the Σ11 (110) twist grain boundary in fcc Al; RPBE (remark: not checked against measurements; the cut leaves faces that lie above the crystal's plain ones); work of separation 1.40 J/m²
Σ5 (001) twist grain boundary in fcc Rh; PBEsol (remark: not checked against measurements); work of separation 4.33 J/m²
Σ25 (430)[001] symmetric tilt grain boundary in diamond-cubic Ge; r²SCAN (remark: not checked against measurements; may depend on the cell's size); work of separation 1.81 J/m²
bcc Ta Σ57 (774)[1-10] symmetric tilt grain boundary; RPBE (remark: not checked against measurements); work of separation 3.65 J/m²
contact between two (001) faces of ZrSi2 in the C49 structure with 2.4 oxygen atoms per square nanometer in between, bottom-up layer sequence, 0° between close-packed rows; r²SCAN (remark: this method missed its lab check; an idealized interface); W_sep,min 2.34 J/m²
(131) twin interface in TiSi2 (C54 structure), axes labelled shortest to longest as a, b, c; r²SCAN (remark: not checked against measurements); work of separation 3.09 J/m²
(20-21) twin in TaN (WC prototype); RPBE (remark: not checked against measurements; a lower structure may exist); work of separation 3.13 J/m²
(120) twin plane in monoclinic HfO2; HSE06 (remark: not checked against measurements; a lower structure may exist); work of separation 1.70 J/m²
Σ35 (513)[11-2] symmetric tilt grain boundary in CsCl-type NiAl; RPBE (remark: not checked against measurements; the cut leaves faces that lie above the crystal's plain ones); work of separation 2.62 J/m²
CsCl-type RuAl(110)/7.9 O atoms per nm²/CsCl-type RuAl(110) junction, bottom-up layer sequence, 0° between close-packed rows; RPBE (remark: the same calculation in r2SCAN missed its lab check; an idealized interface; the parted faces rebuild); W_sep,min 2.62 J/m²
Σ29 (520)[001] symmetric tilt grain boundary in bcc W; RPBE (remark: not checked against measurements); work of separation 4.62 J/m²
(411)-twinned interface between two C11b MoSi2 crystals; RPBE (remark: not checked against measurements; may not be converged; the cut leaves faces that lie above the crystal's plain ones); work of separation 3.02 J/m²